compound, symmetry, case, method, net magnetization [Bohr magnetons per atom]
Ta2Nb2C3, -, "film, in (11-20) orientation,, thickness ≈ 8 Å, indices referred to the ordered cell, V substituted for the outermost Ta", r²SCAN, 0.19
rhombohedral NbV2C2(11-20) slab, R-3m, film 7.5 angstroms in thickness, GGA-PBEsol, 0.10
tetragonal MnFePtNi3(1 1 0) slab, P4mm, film 7.4 angstroms in thickness, GGA-PBEsol, 1.45
orthorhombic InNiO3(0 0 1) slab, Pnma, film 7.6 angstroms in thickness, LDA, 0.13